DFT results

| crystal | case | functional | remark | E_seg relative to the middle of the film (negative means favorable) [eV per Nb] |
|---|---|---|---|---|
| slab model of the orthorhombic Pca21 ZrO₂ (001) surface (free-standing, 6 cation layers) | Ps ∥ c, 1×2, 2 OH⁻ added on the face the polarization points toward and 2 H⁺ on the opposite face, 1 Nb for Zr with 1 N for O per 53 Å² cell, dopants in the first cation layer at the face the polarization points toward | r2SCAN on r2SCAN+rVV10 geometries | the same calculation in r2SCAN+rVV10 missed its lab check; includes a lasting rearrangement of the host | -1.152 |